Pd₈Al (001) (I4/mmm), 3.9 Å thick layer
functional: DFT-r2SCAN
nearest-neighbor distance averaged over all atoms: 2.573 Å
film thickness (nucleus to nucleus): 2.144 Å
shortest nearest-neighbor distance: 2.517 Å

V₄InC₂Sb (112̄0) (P6̄m2), 4.6 Å thick layer
functional: r2SCAN+SOC
N(E) within ~0.2 eV of EF: 0.602 states/eV per atom

Au₅Ag (Cmmm), Mg_{Ag} defect, 1-in-6 replacement
functional: DFT-PBEsol
remark: doubtful
energy of substitution: -1.46 eV

Cr₂SbTe₆ (112̄0) (P3̄1m), 14.0 Å thick layer
functional: DFT-HSE06
remark: not the ground state
work function: 5.17 eV

CrNiP (Pnma)
functional: HSE12s
remark: not the ground state
calculated band gap Eg: 0.00 eV

Ti2W5 (R-3m)
functional: EAM (force field)
elastic tensor component C44: 101.2 GPa
Poisson's ratio from the Hill-averaged bulk and shear moduli: 0.281

Na₂Li₂TaNb₃Te₈ (Cm)
functional: DFT-r2SCAN
mean bond length at the Nb site for 6-fold coordination: 2.819 Å
mean bond length at the Ta site for 6-fold coordination: 2.812 Å

Zr₃Pd₄P₄ (Immm), neutral Pd_{Zr} defect (14-fold site), simulation box of 33 atoms
functional: HISS
N(E) within ~0.4 eV of EF: 0.264 states/eV per atom